[r2SCAN+D3(BJ)] PdNb₂S₆ (C2/m, No. 12), under uniaxial strain of +2% in the [010] direction: lattice constant a = 11.74 Å, lattice constant b = 3.341 Å, lattice constant c = 9.906 Å, density = 4.584 g/cm³, mean distance to the nearest neighbour = 2.403 Å, shortest distance from Pd to its first shell of neighbours = 2.325 Å
[r²SCAN] Y4Au3Zn (P4/mmm), -2% biaxial strain in the (001) plane: lattice constant a = 3.512 Å, lattice constant c = 14.59 Å, density = 9.341 g/cm³, mean distance to the nearest neighbour = 3.070 Å, shortest distance from Au to its first shell of neighbours = 3.056 Å, longest distance from Au to its first shell of neighbours = 3.703 Å
[GGA-PBEsol] Ni₂Ag₂Sn₃ (Amm2, No. 38): lattice constant a = 3.922 Å, lattice constant b = 3.959 Å, lattice constant c = 16.74 Å, density = 8.809 g/cm³, mean distance to the nearest neighbour = 2.681 Å
[GGA-PBEsol] NpTe₂ (P4/nmm, No. 129): lattice constant a = 4.359 Å, lattice constant c = 8.613 Å, density = 9.990 g/cm³, mean distance to the nearest neighbour = 3.145 Å; vs experiment: a = 4.424, c = 9.004 Å (ZrSiS type)
[r²SCAN] Ir2CoPdSi2 (P3m1), -1% biaxial strain in the (0001) plane: lattice constant a = 3.998 Å, lattice constant c = 11.34 Å, density = 12.82 g/cm³, mean distance to the nearest neighbour = 2.424 Å, shortest distance from Co to its first shell of neighbours = 2.327 Å, longest distance from Co to its first shell of neighbours = 2.889 Å
[r²SCAN] V2GaC (R-3m): lattice constant a = 2.920 Å, lattice constant c = 19.36 Å, density = 6.399 g/cm³, mean distance to the nearest neighbour = 2.185 Å; vs experiment: V2GaC (P63/mmc): density = 6.39 g/cm³ (theoretical density from lattice parameters)
[HSE06+D3] C₂ZnN₂Se₂ (C2/m, No. 12), at 0.5 GPa: lattice constant a = 12.46 Å, lattice constant b = 3.683 Å, lattice constant c = 5.759 Å, density = 3.467 g/cm³, mean distance to the nearest neighbour = 1.553 Å
[HSE06+D3] N (C2/m), at 2 GPa (remark: doubtful: the cell may not be fully relaxed): lattice constant a = 5.534 Å